First-principles data

We ran PBEsol ΔSCF on r2SCAN+rVV10 geometries on a surface Ru atom (bonded to 9 Ru, and to Mo of the adsorbate; 0.1 Å below the adsorbate-free surface's top heavy atom) beside intact adsorbed MoO2Cl2 on bare Ru(0001) slab (θ = 0.99 nm⁻²) (remark: its lab check passed, but had no case like this; partly dissociated, with a bond stretched by over 18%; at best metastable, as a reacted form is lower) and found that its binding energy E_b of the ruthenium 3d5/2 level with respect to the Fermi energy after calibration to one experimental line is 279.73 eV and its Ru 3d5/2 core-level shift with respect to the substrate line is -0.26 eV. When a surface Ru atom (bonded to 6 Al and 4 Ru, and to 2 C and Co of the adsorbate; 0.3 Å above the adsorbate-free surface's top heavy atom) beside reacted CoCp2 (split into C10H8Co (on Ru) and 2 × H (on Ru)) on clean RuAl(110) surface (θ = 1.00 nm⁻²) is calculated with r2SCAN ΔSCF on r2SCAN+rVV10 geometries (remark: its lab check passed, but had no case like this; its calibration, in a metal, may not carry over; other products may be lower), the binding energy E_b of the ruthenium 3d5/2 level with respect to the Fermi energy after calibration to one experimental line is 279.14 eV.